cubic nickel monoaluminide (Pm-3m), atomic oxygen adsorbed on the (110) surface, unreconstructed, with the step along [1-11], on the vicinal (5 4 -1) surface with terraces 10.5 Å wide, one O per 9.9 Å of step, with O at the step, bonded to 1 Al of the step's foot, 1 Al of the step's edge, 1 Al of the terrace and 1 Ni of the step's foot by PBEsol => vertical distance above the unrelaxed step edge -0.71 Å, lateral position relative to the bulk-terminated step edge (lower-terrace side positive) 1.87 Å, minimum O-Al distance 1.92 Å
cubic rhodium (Fm-3m), atomic carbon adsorbed on the (111) surface, stepped (332) slab, no reconstruction, step type: B (close-packed, triangular microfacet), terrace width: 12.3 Å, coverage: 1 C per 8.0 Å of step, site: step, bonded neighbors: 1 edge Rh by PBEsol => vertical distance above the unrelaxed step edge 1.49 Å, lateral position relative to the bulk-terminated step edge (lower-terrace side positive) 0.85 Å, minimum C-Rh distance 1.67 Å